DFT (r2SCAN) gives the (1 0 2) face of keutschite (AgCu$_2$AsS$_4$) an E$_{surf}$ of 0.38 J m-2.

DFT (r2SCAN) gives the Li$_4$Hg$_2$O$_3$(1 1 $\bar{1}$) surface (No. 12) an E$_{surf}$ of 0.40 J m-2.